DFT results

The removal of one surface atom as GeI4(g) on I-adsorbed Ge(100) (θ = 12.5 I/nm², clean starting surface: p(2×2), buckled dimers) (surface area of 1.28 nm² per cell) was studied in rev-vdW-DF2//r²SCAN+rVV10 (remark: not checked against measurements; a lower structure may exist; a rebuilt layer, which a real surface needn't reach; an upper bound), where its ΔE$_{rem}$ (minimum over sites found, any ligands supplied by the surface) equals 1.94 eV. Within RPBE//r²SCAN+rVV10, the removal of one surface atom as SiF2(g) on Si(111)-(2×2) with adatoms and rest atoms, originally bare, with an adsorbed HF density of 7.8 nm⁻² (surface area of 1.53 nm² per cell) (remark: not checked against measurements; a rebuilt layer, which a real surface needn't reach; an upper bound) is found to have a ΔE$_{rem}$ (minimum over sites found, any ligands supplied by the surface) of 0.83 eV. The removal of one surface atom as NH3(g) on slab of GaN(0001) passivated with OH on ¾ of its uppermost Ga atoms and H$_2$O on the remaining ¼, at an added HF coverage of 1.0 per nm² (surface area of 1.05 nm² per cell) was studied in HSE06//r²SCAN+rVV10 (remark: not checked against measurements; a rebuilt layer, which a real surface needn't reach; an upper bound; the polar slab has an unscreened field; the starting surface has a lower form), where its ΔE$_{rem}$ (minimum over sites found, any ligands supplied by the surface) equals 0.99 eV. The removal of one surface atom as H2O(g) on tetragonal SrTiO$_3$(001), SrO-ended, hydroxylated and restructured, bearing OH bridged between two Sr as well as lattice OH, with 6.6 HCl nm⁻² adsorbed (surface area of 1.21 nm² per cell) was studied in HSE06//r²SCAN+rVV10 (remark: not checked against measurements; a rebuilt layer, which a real surface needn't reach; an upper bound), where its ΔE$_{rem}$ (minimum over sites found, any ligands supplied by the surface) equals 0.91 eV.